Computed values

According to r2SCAN+rVV10, Fr5NbO4F2 (space group Amm2, orthorhombic) has an energy offset between the first and second valence bands of 0.00 eV.
According to r2SCAN meta-GGA, Ba2InGa3Sn4 (space group P-4m2, tetragonal) has an electronic density of states N(E_F) with SO coupling of 0.32 per eV per atom.